Task: estimate the DFT-PBE result for Hf4Si4P2ICl (space group I4mm) (remark: doubtful: it includes the strain energy of another functional's geometry).
Answer: formation enthalpy -0.67 eV atom⁻¹